First-principles data

SnGe7Se5TeS2 (Pm, No. 6) | DFT (LDA) (remark: doubtful: it includes the strain energy of another functional's geometry) | alloy formation enthalpy from the Pm parent compounds SnGe7Se5Te3 and SnGe7Se5S3 2.343 meV/atom